Calculations on YSc2N3 (C2/m, monoclinic) (+1% biaxial strain in the (100) plane) with PBE yield a strain energy Es of 2.981 meV atom⁻¹ and an average in-plane stress (tensile positive) of 4.053 GPa.
Calculations on PtPdSi2 (Pmc21, orthorhombic) (-3% biaxial strain in the (001) plane) with PBE yield a strain energy Es of 22.00 meV atom⁻¹ and an average in-plane stress (tensile positive) of -7.550 GPa.